First-principles data

| crystal | symmetry | system | theory | remark | result |
|---|---|---|---|---|---|
| c-In2O3 | - | Zn-for-In substitution (Zn_In), charge +1, spin 1, on the In site with 6 O at a mean 2.19 Å, about C2 symmetry, nucleus: In with 6 O at 2.12 to 2.27 Å, 2.27 Å from the atom with the most spin, mean of 2 alike | r²SCAN on HSE06 geometries | a lower, rearranged state exists | ¹¹⁵In nuclear quadrupole coupling constant 166 MHz; net unpaired spin inside the atomic Voronoi polyhedron -0.005 electrons |
| low quartz (SiO2) | - | C-for-O substitution (C_O), spin-polarized, total moment 1 μB at charge state -1 and 0 μB at charge state -2 | DD-r²SCAN | one vibration describes it poorly; such barriers missed their lab check, and real ones can be far lower | classical barrier to electron trapping by the defect in charge state -1, from configuration-coordinate curves 0.17 eV; Marcus barrier height for electron trapping at the defect with charge -1 0.05 eV |
| NH3 attack on a TaO(OH)2-OTaO(OH)2 cluster representing Ta2O5 with Ta–O bond rupture in aqueous medium | - | 3 added explicit waters, c(etchant) = 1 mol/L, via initial addition of the new group to the metal | LC-ωPBE-D3(BJ)/SMD//B3LYP-D4 | this method missed its lab check; the metal has fewer neighbors than in many solids, so may react far more easily than its film; the metal may hold too few waters; ωB97M-V's barriers on metals are below measured ones; forms with a further bridge, which can be much lower, were left out | Gibbs energy of activation at 25 °C taken as the largest increase from the reactants or any preceding minimum 71.9 kJ/mol; log₁₀(k_TST/s⁻¹) per bond (25 °C, [etchant] = 1 M) 0.2 |
| polar o-HfO2 co-doped with cation-site Ta (12.5%) and anion-site N (6.25%) | - | 0 GPa, Hf28Ta4O60N4 quasirandom supercell, single configuration | r²SCAN+rVV10 | - | effective coordination of Ta atoms 6.6; mean bond length around Ta 2.070 Å; effective coordination of Hf atoms 6.8; mean bond length around Hf 2.133 Å; effective coordination of O atoms 3.4; mean bond length around O 2.124 Å |
| clean Si0.25Ge0.75(001)-2×1 | - | band of the Si-H stretch of SiH bonded to two Ge and Si (one mode per cell) at the reacting site after the step SiH2Cl2(g) → SiHCl2* + H* (at the two atoms of one dimer (bare Si and bare Si)), 2.5 nm² per periodic cell | r²SCAN+rVV10 | the product may have lower forms | harmonic normal-mode frequency 2158 cm⁻¹; anharmonic wavenumber ν̃_anh (Morse approximation) 2078 cm⁻¹; ω_harm (D in place of H) 1553 cm⁻¹ |
| one HF molecule on free-standing monolayer h-BN with a four-atom hole (one N and its three neighbours) whose 6 rim atoms are replaced by O | - | at the transition state for passing through | r²SCAN+rVV10 | - | aperture expansion (mean in-plane nearest-neighbor displacement away from the guest) 0.01 Å; largest atomic shift in the 2D host lattice 0.03 Å; E_def(sheet) 0.04 eV; total spin magnetic moment 0.00 μ_B |
| polar orthorhombic ZrO2 whose cation sites are 6.25% Ga and 6.25% Sc, with 3.12% of the O sites vacant to compensate | - | stress-free, one Zr28Ga2Sc2O62 SQS, monodomain, 1 = long axis, 3 = polarization direction with fluorite as the nonpolar reference | HSE06 | not checked against measurements; the polar phase is strongly distorted; functionals disagree widely | e33 -0.82 C/m² |
| bare molybdenum(110) | - | MoOCl4 adsorbed on a full inhibitor layer of butylphosphonic acid (bound by BuPO3H2 → PC4H10O3* + ½ H2; 5.9 per nm²), surface cell area 1.54 nm², p = 10 Pa | transition-state theory on r²SCAN+rVV10 | not checked against measurements; each molecule is taken to wait as the bound ion; the adsorbed precursor is ionized, so this holds only at about one per cell; with estimated vibrations | common logarithm of the fraction of sites occupied by the intact molecule at equilibrium at 400 °C, disregarding reactions 0.0 |
| strained Si(001)-2x1:H (+3.0% in-plane, negative for compression) | - | reaction Si3H8(g) + H* → SiH3* + Si2H6(g) (exchange with a surface group; the molecule's Si atom gives one of its own H atoms to the leaving group, and takes the surface's) at a surface Si atom, in-plane supercell area 2.51 nm² | transition-state theory on r²SCAN+rVV10 | not checked against measurements | log10 k (s⁻¹) for barrier crossing from the adsorbed state, 800 °C 3.9; log10 k (s⁻¹) for barrier crossing from the adsorbed state, 1000 °C 5.3 |
| the aqueous conversion of [MoO3Cl2(H2O)]²⁻ (octahedral, singlet) to [MoO2Cl2(OH)2]²⁻ (octahedral, singlet) | - | balanced by liquid water | ωB97M-V/SMD//B3LYP-D4 with 12 explicit outer waters and a learned potential's vibrations | not checked against measurements; unsure by about 10 kJ/mol | ΔG° at 25 °C 13.0 kJ/mol |
| yttrium substituted on the hafnium site at the 180° domain wall on (010) in ferroelectric Pca2_1 Hf0.5Zr0.5O2 | - | with the tetragonal pattern reversed and the polar layers in register, which is locally Pbca, cations ordered in planes that alternate along c, at +1% biaxial strain across the polar axis, charge -1, defect at (0, 0, 0) of the non-polar parent's cell, one defect per 53 Å² of wall | HSE06 on r²SCAN+rVV10 geometries | not checked against measurements; uncorrected for its images' field, which can attract the wall | defect binding energy at the domain wall, where positive values favor binding 0.055 eV; energy difference between the two domains (absolute value) 0.001 eV |
| bare Ge(100), with buckled dimers (p(2×2)) | - | O atom (bonded to H and C, and to Ge of the surface) of intact adsorbed iPrOH, coverage 0.78 per nm² | r²SCAN ΔSCF on r²SCAN+rVV10 geometries | - | E_B(O 1s) (adsorbate-free surface E_vac = 0, calibrated to one experimental line) 538.40 eV |
| hydrogen interstitial (H_i) in amorphous Ga-Zn oxide with Ga:Zn = 1:2 | - | 28 sampled electron trap sites, E_F at the CBM | HSE06 | a learned potential made the glass | proportion of sites with equilibrium charge state +1 100 % |
| gaseous MoHCl2 | - | name: dichlorohydridomolybdenum | B2GP-PLYP-D3(BJ)//ωB97X-D3(BJ) | not checked against measurements | vertical ionization energy 8.88 eV; adiabatic ionization energy 8.67 eV; E(neutral) − E(anion) with both at the neutral equilibrium geometry 1.73 eV; adiabatic electron affinity EA_ad 2.39 eV; vertical detachment energy of the anion 2.85 eV |
| two-atom system of uncharged Ga and Y in free space | - | lowest-lying state found, measured from the free-atom dissociation limit | scalar-relativistic PBE0 | not checked against measurements | interaction energy at a separation of 2.2 Å 0.057 eV; interaction energy at a separation of 2.4 Å -0.970 eV |
| bare ruthenium(0001) | - | reaction [C6H15O3Si]* + Hf(OtBu)4 → OtBu* + [C6H15O3Si]Hf(OtBu)3* (Hf(OtBu)4 = tetrakis(tert-butoxo)hafnium) at a full inhibitor layer of trimethoxy(propyl)silane (bound by Si(nPr)(OMe)3 → SiC6H15O3* + ½ H2; 1.9 per nm²), in-plane cell area 1.57 nm² | rev-vdW-DF2//r²SCAN+rVV10 | not checked against measurements; a structure isn't fully relaxed; from a constrained structure, not a true saddle | E_TS − E(separated reactants) 2.36 eV; reaction barrier from the adsorbed state 3.18 eV |
| the aqueous cleavage of the Si-N bond of Si(NHSiH3)2F-NHSiH3 (a cluster model of silicon nitride) by HF with HCl | - | 3 further explicit waters, etchant at 1 mol/L, its parts already together, associative path | r²SCAN-D4/SMD//B3LYP-D4 | this method missed its lab check; ωB97M-V's Si-N barriers are far below those from measured etch rates | Gibbs energy of activation at 25 °C taken as the largest increase from the reactants or any preceding minimum 45.0 kJ/mol; log10 of the pseudo-first-order Eyring rate constant per bond in s⁻¹ at 25 °C and 1 mol/L preassociated etchant 4.9 |
| aluminum monovacancy on the mixed aluminum–ruthenium termination of Os2Al3-type Ru2Al3(112) | - | ideal surface with the energetically preferred termination | r²SCAN + transition-state theory with r²SCAN vibrations | this method missed its lab check on pure metals' adatoms; this ideal face wouldn't be stable in equilibrium; uses lower magnetic states in which it wasn't relaxed | decimal logarithm of the defect diffusivity in cm²/s for surface migration along [-110] at 300 °C -11.2; log10 surface mass diffusivity δD [cm³/s], stoichiometric crystal, [-110] direction, 100 °C -39.0; log10 surface mass diffusivity δD [cm³/s], stoichiometric crystal, [-110] direction, 300 °C -28.9; log10 surface mass diffusivity δD [cm³/s], stoichiometric crystal, [-110] direction, 400 °C -26.1 |
| cluster of 3 Al atoms on the clean (100) surface of distorted cubic TaN | - | lowest total energy among the structures sampled, no cluster-surface reaction | RPBE | the same calculation in r2SCAN+rVV10 missed its lab check; a soft, vacancy-free slab, unlike the real crystal | binding energy per atom relative to isolated adatoms (positive = bound) 0.17 eV; reaction energy for cluster(N) → cluster(N−1) + isolated adatom, all adsorbed 0.28 eV; energy per atom above the bulk-metal reference 0.36 eV; average binding energy per atom of the supported cluster, free-atom reference (positive = bound) 2.80 eV |
| gaseous CoOI | - | name: iodooxocobalt | ωB97M-V//ωB97X-D3(BJ) | not checked against measurements; probably a little low, as the bonds to iodine come out too short | E(neutral) − E(anion) with both at the neutral equilibrium geometry 2.96 eV; vertical detachment energy of the anion 3.09 eV |
| ReAl6 | Cmcm, #63 | (100) surface orientation, in-plane transport direction orthogonal to [010], no grain boundaries, purely diffuse surface scattering | r²SCAN + a Boltzmann size-effect model | not checked against measurements; its bulk resistivity comes from a calculation that missed its lab check | resistivity at 295 K for a film thickness of 5 nm 59.2 uOhm cm; resistivity at 295 K for a film thickness of 10 nm 50.4 uOhm cm; resistivity at 295 K for a film thickness of 20 nm 45.8 uOhm cm |
| reaction IrCp(CO)2* + H* → Ir(CO)2* + CpH* on Si-terminated IrSi(011) (axes b < a < c) | - | - | rev-vdW-DF2 | the saddle is only one stage's, and another may be higher; DFT didn't follow the whole path; an earlier saddle may be higher | TS Ir···C distance (bond cleavage) 2.36 Å; C···H distance in the TS geometry (bond making) 1.44 Å; imaginary frequency of the transition state (magnitude, rigid slab) 998 cm⁻¹; net atomic Bader charges summed over the adsorbate in the transition state -1.45 e; ZPE correction to the forward barrier -0.07 eV |
| two-atom system of uncharged Sc and W in free space | - | lowest-lying state found, measured from the free-atom dissociation limit | scalar-relativistic MP2 | not checked against measurements; lacks spin-orbit coupling, which matters here; less sure, as one determinant describes the pair poorly | interaction energy at a separation of 1.8 Å -0.849 eV; interaction energy at a separation of 2 Å -1.810 eV |
| clean TiN(100) | - | reaction [C2H5O]* + Ru(PhEt)(Et-chd) → [C2H5O]Ru(PhEt)* + Et-chd (Ru(PhEt)(Et-chd) = (1-ethyl-1,4-cyclohexadiene)(ethylbenzene)ruthenium) at a full inhibitor layer of ethanol (bound by EtOH → C2H5O* + ½ H2; 6.7 per nm²), surface cell area 1.78 nm², p = 10 Pa | transition-state theory on optB88-vdW//r²SCAN+rVV10 | not checked against measurements; from a constrained structure, not a true saddle; with estimated vibrations | log10 of the reactive sticking coefficient at 250 °C -55.4 |
| Si(001)-(2×1):H surface, apart from the reacting sites | - | reaction CH3* + H* → CH4(g) (recombinative desorption) at neighbouring atoms of two dimers in one row (Ge-CH3 and Ge-H), in-plane supercell area 2.36 nm² | rev-vdW-DF2//r²SCAN+rVV10 | not checked against measurements; a state with two lone dangling bonds may have a lower, spin-polarized form | reaction energy to the separated products 1.19 eV; reaction energy to the adsorbed products, before desorption 1.04 eV; E_des of the gaseous product 0.15 eV |
| the gas-phase ion-pair formation e⁻ + SnCl2(NMe3) → SnCl(NMe3)⁺ + Cl⁻ + e⁻ | - | - | ωB97M-V//ωB97X-D3(BJ) | not checked against measurements | thermochemical onset at 0 K 6.52 eV |
| Pd2YSi2 | I4/mmm, #139 | DFT-r2SCAN optimised crystal structure | PBEsol | - | resistivity–mean free path product for transport along a, constant-λ approximation 14.6 ×10⁻¹⁶ Ω m²; product of bulk resistivity and electron mean free path for current along c, with constant mean free path 7.58 ×10⁻¹⁶ Ω m²; ρλ (constant λ, from direction-averaged σ) 11.2 ×10⁻¹⁶ Ω m² |
| amorphous Ga-Zn oxide (Ga:Zn = 1:1) | - | Ga atom (neighbours O at 1.82, 1.83, 1.84 and 1.88 Å; H at 2.08 Å; nearest metal Zn at 2.87 Å; 2.0 Å from the defect) at an O vacancy holding two H (charge +1; as two H on metals; the missing O was bonded to 2 Ga and 1 Zn; nearest metals Ga at 2.0 Å, Zn at 2.0 Å, Ga at 2.4 Å, Zn at 3.1 Å and Ga at 3.2 Å) | HSE06 on r²SCAN geometries | a learned potential made the glass; the structure isn't a minimum in HSE06; this form is never the stable one in HSE06 | s-orbital spin population in the atom's PAW sphere -0.003 electrons; p-orbital spin population in the atom's PAW sphere 0.003 electrons; d contribution to the atomic spin moment inside the PAW sphere 0.011 electrons |
| bare Cu(111) | - | reaction Hf(OtBu)4 → C16H35HfO4* + H* (by C-H scission; Hf(OtBu)4 = tetrakis(tert-butoxo)hafnium) at a full inhibitor layer of pyridine (bound by pyridine → C5H4N* + ½ H2; 4.7 per nm²), less one molecule per cell,, 1.48 nm² cell, gas at 10 Pa | transition-state theory on optB88-vdW//r²SCAN+rVV10 | not checked against measurements; assumes that the H is carried off; with estimated vibrations | log₁₀ of the net reaction rate per surface site (s⁻¹) at 150 °C, side reactions ignored -11.9; log₁₀ of the net reaction rate per surface site (s⁻¹) at 250 °C, side reactions ignored -10.7; log₁₀ of the net reaction rate per surface site (s⁻¹) at 350 °C, side reactions ignored -9.8 |
| the gas-phase reaction Si(OtBu)4 + H2S → Si(OtBu)3(SH) + tBuOH | - | - | ωB97M-V | - | modulus of the imaginary harmonic frequency of the transition structure 64 cm⁻¹; S···H separation in the TS structure for the bond undergoing scission 1.998 Å; Si···O separation in the TS structure for the bond undergoing scission 1.906 Å; TS O-H bond distance (bond being made) 0.994 Å; TS Si-S bond distance (bond being made) 2.484 Å |
| corundum (Al2O3) | - | Sr-for-Al substitution (Sr_Al) | HSE06 | a lower state may be missing; a charge may not be stable; the host's gap may be too narrow; not checked against measurements | trap level E_t − E_v (+1/0) 1.06 eV; donor ionization energy (+1/0) 7.05 eV; acceptor ionization energy (0/-1) 1.27 eV; trap depth E_c − E_t (0/-1) 6.84 eV |
| β-Si3N4(0001) slab terminated by 6.0 NH2 and 6.0 NH per square nanometer of surface | - | O atom (bonded to C and Ti; accepting an H bond from N; one of 4 alike) of intact adsorbed Ti(OiPr)4, 0.67 nm⁻² coverage | HSE06 ΔSCF on r²SCAN+rVV10 geometries | not checked against measurements | core-level O 1s binding-energy shift (relative to O bonded to C and Ti in gaseous Ti(OiPr)4) -1.71 eV |